| crystal | space group | case | method | result |
|---|---|---|---|---|
| Ba2Pt2Pd2P3 | I-4m2 | on the lattice of Ca2Pt2Pd2P3 | r2SCAN+SOC | electronic density of states near the Fermi level (within about 0.2 eV) 0.443 states/eV per atom |
| V8Hg | I4/mmm, No. 139 | - | r2SCAN | atomic volume 14 Å3/atom |
| NiMo2Si2 | C2/m | - | PET-OMat-S (machine-learned potential) | K0 214 GPa |
| BaSrPb2Te4 | P2/m, No. 10 | - | r2SCAN | mean Te-site bond distance (CN = 6) 3.364 Å |